Simulation summary

crystal & space group & functional & result \\
\hline
Ca3FeCu2O6 & C2/m & LDA+SOC & DOS within ~0.4 eV of E$_F$ 0.314 states/eV per atom; highest spin moment of any atom 2.570 μB; max. abs. orbital moment on a single atom 0.072 μB \\
monoclinic Ti$_3$NbSi$_8$ & Cm & LAK & DOS within ~0.4 eV of E$_F$ 0.312 states/eV per atom \\
FeCoNi3 & Cm & LDA & DOS within ~0.4 eV of E$_F$ 1.228 states/eV per atom; DOS spin polarization near E$_F$ -52.48 %; highest spin moment of any atom 2.471 μB \\
trigonal NbVW & P-3m1 & AM05 & DOS within ~0.4 eV of E$_F$ 1.102 states/eV per atom \\